With RPBE//r2SCAN+rVV10, we obtain for the etch reaction Mo(s) + 2 HCOOH(g) → Mo(HCOO)2(g) + H2(g) of bulk Mo in Im-3m (remark: only r2SCAN+rVV10 has a lab check's verdict) an overall ΔE per removed atom of 2.28 eV.